* a-Ga-Zn-O (cation ratio Ga:Zn = 1:5), O atom (bonded to 4 Zn; 3.38 Å from the defect) at an O vacancy holding one H (charge +1; as H on metal; the missing O was bonded to 5 Zn; nearest metals Zn at 2.1 Å, Zn at 2.1 Å, Zn at 2.4 Å, Zn at 2.4 Å and Zn at 2.8 Å): r2SCAN (remark: such values missed their lab check; a learned potential made the glass) ¹⁷O quadrupole coupling constant (C_Q) 2.00 MHz, electric field gradient asymmetry parameter 0.77
* a-In-Zn-O (cation ratio In:Zn = 1:5), O atom (bonded to 4 Zn; 2.82 Å from the defect) at an O vacancy holding one H (charge -1; as H on metal; the missing O was bonded to 1 In and 3 Zn; nearest metals Zn at 1.6 Å, Zn at 1.9 Å, In at 2.1 Å, Zn at 2.5 Å and Zn at 3.1 Å): r2SCAN (remark: not checked against measurements; a learned potential made the glass; it may ionize in a larger cell; metals trap two of the electrons, and in HSE06 such forms are almost never as stable as charge +1; without the cell's charged background, about 0.2 eV higher per unit of positive charge; with the core hole its sign may differ) O 1s binding energy shift in the initial-state approximation, relative to the O mean in the pristine film 0.18 eV, defect-induced initial-state shift in the O 1s binding energy of the same atom -0.20 eV
* Al(C$_2$H$_5$)(2,4-pentanedionate) on RuAl(110) with Al/Ru termination, acac: acetylacetonate: rev-vdW-DF2 net Bader charge of the adsorbate -0.52 e, adsorption-induced work function change at a coverage of one adsorbate per 1.77 nm² -0.52 eV, largest harmonic frequency of the adsorbed species 3048 cm⁻¹
* Mo at the W Σ3 (112) symmetric tilt GB with [1-10] tilt axis (bcc), replacing the most tightly squeezed tungsten atom, one solute atom for every 0.74 nm²: r2SCAN (remark: this method missed its lab check) segregation energy ΔE$_{seg}$ from a bulk W substitutional site (negative if bound) -0.02 eV
* amorphous indium gallium zinc oxide with an atomic ratio of In:Ga:Zn = 10:1:1, O atom (bonded to 3 In; 2.62 Å from the defect) at an O vacancy (charge +2; the missing O was bonded to 2 In and 1 Zn; nearest metals Zn at 2.2 Å, In at 2.3 Å, In at 2.9 Å, Ga at 3.0 Å and In at 3.6 Å): HSE06 on r2SCAN geometries (remark: such values missed their lab check; a learned potential made the glass) ¹⁷O quadrupole coupling constant (C_Q) -5.08 MHz
* amorphous indium gallium zinc oxide with an atomic ratio of In:Ga:Zn = 5:1:3, O atom (bonded to 2 In and 1 Zn; 3.90 Å from the defect) at an O vacancy (charge 0; the missing O was bonded to 1 In, 1 Ga and 1 Zn; nearest metals Ga at 1.4 Å, Zn at 1.6 Å, In at 2.1 Å, Zn at 3.3 Å and Zn at 3.4 Å): r2SCAN (remark: such values missed their lab check; a learned potential made the glass) ¹⁷O quadrupole coupling constant (C_Q) 4.10 MHz, electric field gradient asymmetry parameter 0.18
* hydrogen-passivated (2×1) reconstruction of the germanium (001) surface, outside the reaction site, reaction GeH3C4H9(g) → GeH2C4H9* + H* (dissociative adsorption) at the two atoms of one dimer (bare Ge and bare Ge), slab model with a 2.56 nm² lateral cell: r2SCAN+rVV10 ΔZPE‡ (transition state minus adsorbed state) -0.04 eV, zero-point energy correction to the transition-state energy relative to the separated reactants -0.05 eV, ZPE(adsorbed state before reaction) − ZPE(separated reactants) -0.01 eV, zero-point vibrational contribution to the energy of reaction, with the separated reactants as the zero of energy and the product as the final state 0.01 eV
* IrCl(CO)$_3$ adsorbed on Si-terminated IrSi(011) (axes b < a < c) with 7.6 Si per nm² adsorbed beforehand, slab area 1.57 × 10⁻¹⁴ cm² per cell: rev-vdW-DF2 (remark: an adsorbed state may be short-lived; it may split as it lands) adsorbate Ir–Cl bond length 2.46 angstrom
* a-In-Zn-O (cation ratio In:Zn = 1:1), O atom (bonded to 3 In and 1 Zn; 3.67 Å from the defect) at an O vacancy (charge +2; the missing O was bonded to 2 In and 2 Zn; nearest metals Zn at 2.4 Å, In at 2.5 Å, Zn at 2.7 Å, In at 2.8 Å and Zn at 2.9 Å): r2SCAN (remark: such values missed their lab check; a learned potential made the glass) ¹⁷O quadrupole coupling constant (C_Q) -2.19 MHz, electric field gradient asymmetry parameter 0.77
* baddeleyite (zirconia), Hf-on-Zr substitution neighboring interstitial O, charge +1, spin 1/2, about C1 symmetry, nucleus: Zr with 7 O at 2.07 to 2.27 Å, 3.23 Å from the atom with the most spin: r2SCAN on HSE06 geometries (remark: this charge is never the stable one; the isotropic part lacks core polarization; in a test radical the isotropic part was over 25% off the all-electron value) ⁹¹Zr anisotropic hyperfine coupling constant b (A∥ = a + 2b) -0.45 MHz
* initially bare Ru(10-10), after adsorbing 2.2 N per nm², 0.92 nm² cell: r2SCAN+rVV10 (remark: r2SCAN+rVV10's magnetism here may be an artefact) q_Ru from Bader analysis before modification, averaged over surface Ru that will bond to 1 added N -0.04 e, ⟨q$_{Bader}$⟩ after modification, surface Ru coordinated by 1 added N 0.27 e, mean Ru–Ru back-bond length before modification, for back bonds that stay intact, surface Ru bonded to 1 of the added N 2.633 angstrom, ⟨d(Ru–Ru)⟩ of the intact back bonds after modification for surface Ru bonded to 1 of the added N atoms 2.668 angstrom
* decomposition of surface-bound RhCl(PF₃)₂ to surface-bound Rh(PF₃)₂ and Cl on Rh(211) with 7.3 coadsorbed CO per nm², 1.78 nm² surface supercell: optB88-vdW//rev-vdW-DF2 (remark: the same calculation in rev-vdW-DF2 missed its lab check on clean surfaces' barriers) transition-state level on the energy profile, with the gas-phase reactant as zero -3.15 eV